Q: What does DFT-r2SCAN give for WNi2Rh (space group Pmmn)?
A: The unscreened plasma energy of free electrons is 3.54 eV, the least unscreened plasma energy over polarisations is 2.75 eV, the lowest plasmon is 15.06 eV, the sunlight absorbed by an opaque piece is 37 %, the daylight through a 10 nm film is 9 % and the width of hyperbolic range is 0.00 eV.

Task: estimate the r2SCAN+U+rVV10 result for RbTl₂CuBr₅ (space group I4cm).
Answer: net moment 0.00 μB/atom